Calculations on antipolar o-Hf0.25Zr0.75O2 (Pbca) with 6.25% Ba cation substitution compensated by 3.12% vacancies on the O sublattice (stress-free, one quasi-random Zr23Hf7Ba2O62 cell) with r2SCAN+rVV10 yield a mean qB(Ba) of 1.54 e, a mean qB(Zr) of 2.67 e, a mean qB(Hf) of 2.72 e and a mean qB(O) of -1.35 e.